| compound | space group | case | theory | remark | result |
|---|---|---|---|---|---|
| amorphous InGaZnO_x (In/Ga/Zn molar ratio 1/2/1) | - | Zn atom (neighbours O at 1.85, 1.90 and 2.00 Å; nearest metal Zn at 2.82 Å; 2.08 Å from the defect) at an O vacancy (charge +2; the missing O was bonded to 2 Ga and 1 Zn; nearest metals Zn at 2.1 Å, Ga at 2.3 Å, Ga at 2.9 Å, Ga at 3.0 Å and Zn at 3.7 Å) | r²SCAN ΔSCF | not checked against measurements; a learned potential made the glass; without the cell's charged background, about 0.2 eV higher per unit of positive charge | core-level Zn 2p binding-energy shift (relative to its element's mean in the defect-free film) 0.83 eV |
| rutile GeO2 | P42/mnm | W on Ge's site, charge +2, no free-carrier scattering, 1e20 defects/cm³ | r²SCAN + T-matrix and Boltzmann transport | this method missed its lab check on dopants that give free carriers | mean phonon-defect scattering rate from the mass change alone (1.5 THz) 0.46 ns⁻¹; mean phonon-defect scattering rate from the mass change alone (2 THz) 1.8 ns⁻¹; mean phonon-defect scattering rate from the mass change alone (3 THz) 22 ns⁻¹; mean phonon-defect scattering rate from the mass change alone (4 THz) 130 ns⁻¹; mean phonon-defect scattering rate from the mass change alone (6 THz) 46 ns⁻¹; mean phonon-defect scattering rate from the mass change alone (8 THz) 31 ns⁻¹ |